Calculated properties

Q: What does HSE06 hybrid DFT give for ordered CuIn0.5Al0.5S2 [I-42m] (-4.5% [001] uniaxial strain)?
A: The computed E_g is 1.7 eV.

Task: estimate the optB88-vdW result for ordered YPd2Sn0.5Si1.5 [Amm2].
Answer: computed E_g 0.0 eV